formula & case & functional & remark & result \\
\hline
the aqueous cleavage of the Si-O bond of Si(OCH3)2(CH=CH2)-OCH3 by acid hydrolysis with H3O⁺ & 3 further explicit waters, etchant at 1 mol/L, associative path & DLPNO-CCSD(T)/CBS//B3LYP-D4 plus ωB97M-V/SMD solvation & this method missed its lab check; the change with temperature is unreliable; probably too high, as the hydronium must stay beside the bond & log10 of the pseudo-first-order Eyring rate constant per bond in s⁻¹ at 80 °C and 1 mol/L etchant -0.7; log10 of the pseudo-first-order Eyring rate constant per bond in s⁻¹ at 160 °C and 1 mol/L etchant 0.1 \\
the aqueous cleavage of the Ti-N bond of Ti(NH2)3-NHTi(NH2)3 (a cluster model of a nitrogen-rich nitride of Ti) by H3PO4 & 3 further explicit waters, etchant at 1 mol/L, a path on which the metal first binds the new group & r2SCAN-D4/SMD//B3LYP-D4 & this method missed its lab check; the change with temperature is unreliable; rough, as its top isn't a saddle; the metal has fewer neighbors than in many solids, so may react far more easily than its film; the metal may hold too few waters; ωB97M-V's barriers on metals are below measured ones; forms with a further bridge, which can be much lower, were left out & log10 of the pseudo-first-order Eyring rate constant per bond in s⁻¹ at 80 °C and 1 mol/L etchant 5.7; log10 of the pseudo-first-order Eyring rate constant per bond in s⁻¹ at 160 °C and 1 mol/L etchant 7.1 \\
aqueous-phase Si–N bond breaking by HCl in silicon nitride modeled by the Si(NHSiH$_3$)$_2$(OH)-NHSiH$_3$ cluster & reactants plus 3 explicit H2O, preformed etchant complex conc. 1 M, associative mechanism & ωB97M-V/C-PCM//B3LYP-D4 & this method missed its lab check; the change with temperature is unreliable; ωB97M-V's Si-N barriers are far below those from measured etch rates & log10(k$_{Eyring}$/s⁻¹) per bond at 80 °C with 1 mol/L pre-associated etchant 5.4 \\
the aqueous cleavage of the Al-N bond of Al(OH)2(H2O)-NHAl(OH)2(H2O) (a cluster model of AlN) by Cl⁻ & 3 further explicit waters, etchant at 1 mol/L, a path on which the metal first binds the new group & ωB97M-V/C-PCM//B3LYP-D4 & this method missed its lab check; the change with temperature is unreliable; the metal has fewer neighbors than in many solids, so may react far more easily than its film; the metal may hold too few waters; ωB97M-V's barriers on metals are below measured ones; forms with a further bridge, which can be much lower, were left out & log10 of the pseudo-first-order Eyring rate constant per bond in s⁻¹ at 80 °C and 1 mol/L etchant 5.1 \\
aqueous cleavage of the Sn-O bond of Sn(OH)3-OZn(OH)(H2O)2 (a cluster model of an oxide of In, Ga, Zn or Sn, such as IGZO or ITO) by water & pure-water hydrolysis, 3 explicit water molecules added & PBE0-D3(BJ)/SMD//B3LYP-D4 & this method missed its lab check; the change with temperature is unreliable; the metal has fewer neighbors than in many solids, so may react far more easily than its film; the metal may hold too few waters; ωB97M-V's barriers on metals are below measured ones; forms with a further bridge, which can be much lower, were left out & base-10 logarithm of the per-bond Eyring rate (s⁻¹) in neat water at 80 °C 6.4; base-10 logarithm of the per-bond Eyring rate (s⁻¹) in neat water at 160 °C 7.4 \\
the aqueous cleavage of the Mo-O bond of MoO2(OH)-OMoO2OH (a cluster model of MoO3) by H2SO4 & 3 further explicit waters, etchant at 1 mol/L, its parts already together, a path on which the metal first binds the new group & r2SCAN-D4/SMD//B3LYP-D4 & this method missed its lab check; the change with temperature is unreliable; rough, as its top isn't a saddle; the metal has fewer neighbors than in many solids, so may react far more easily than its film; the metal may hold too few waters; ωB97M-V's barriers on metals are below measured ones; forms with a further bridge, which can be much lower, were left out & log10(k$_{Eyring}$/s⁻¹) per bond at 80 °C with 1 mol/L pre-associated etchant 6.4; log10(k$_{Eyring}$/s⁻¹) per bond at 160 °C with 1 mol/L pre-associated etchant 5.3 \\
the aqueous cleavage of the Si-Si bond of Si(OH)3-SiH2BH3⁻ (a cluster model of boron-doped silicon) by F⁻ & 3 further explicit waters, etchant at 1 mol/L, associative path & r2SCAN-D4/SMD//B3LYP-D4 & this method missed its lab check; the change with temperature is unreliable; continuum solvation is poor at so high a charge & log10 of the pseudo-first-order Eyring rate constant per bond in s⁻¹ at 80 °C and 1 mol/L etchant -4.5 \\
the aqueous cleavage of the Si-O bond of Si(OH)3-OSn(OH)3 (a cluster model of a silicate of Sn) by HF with H3O⁺ & 3 further explicit waters, etchant at 1 mol/L, its parts already together, associative path & LC-ωPBE-D3(BJ)/SMD//B3LYP-D4 & this method missed its lab check; the change with temperature is unreliable; the metal has fewer neighbors than in many solids, so may react far more easily than its film; the metal may hold too few waters; forms with a further bridge, which can be much lower, were left out & log10(k$_{Eyring}$/s⁻¹) per bond at 80 °C with 1 mol/L pre-associated etchant 5.7 \\
HO$_2$⁻-mediated Ge–Ge bond oxidation of the Ge model cluster GeH(GeH$_3$)F–GeH$_3$ in water & 3 additional explicit water molecules, 1 M etchant, stepwise oxidation & r2SCAN-D4/SMD//B3LYP-D4 & this method missed its lab check; the change with temperature is unreliable; ωB97M-V's barriers for Ge and SiGe are far above those from measured etch rates & log10 of the pseudo-first-order Eyring rate constant per bond in s⁻¹ at 80 °C and 1 mol/L etchant 7.0 \\
Ge-O bond breaking by HF(aq) in GeO$_2$ modeled as a GeCl$_2$(OH)-OGeH$_3$ cluster & 3 added explicit waters, c(etchant) = 1 mol/L, along the associative path & ωB97M-V/C-PCM//B3LYP-D4 & this method missed its lab check; the change with temperature is unreliable; the vibrations don't confirm a saddle & log10 of the pseudo-first-order Eyring rate constant per bond in s⁻¹ at 80 °C and 1 mol/L etchant 6.0 \\
aqueous-phase silicon–oxygen bond cleavage by HF in hydrogen silsesquioxane modeled as the SiH$_2$(OSiH$_3$)–OSiH$_3$ cluster & 3 added explicit waters, c(etchant) = 1 mol/L, along the associative path & PBE0-D3(BJ)/SMD//B3LYP-D4 & this method missed its lab check; the change with temperature is unreliable & log10 of the pseudo-first-order Eyring rate constant per bond in s⁻¹ at 80 °C and 1 mol/L etchant 3.8 \\
oxidative attack of H$_2$O$_2$ on the Si–Ge bond of the SiHF$_2$–GeH$_3$ cluster model of SiGe in water & 3 additional explicit water molecules, 1 M etchant, stepwise oxidation & r2SCAN-D4/SMD//B3LYP-D4 & this method missed its lab check; the change with temperature is unreliable; ωB97M-V's barriers for Ge and SiGe are far above those from measured etch rates & log10 of the pseudo-first-order Eyring rate constant per bond in s⁻¹ at 80 °C and 1 mol/L etchant 7.9 \\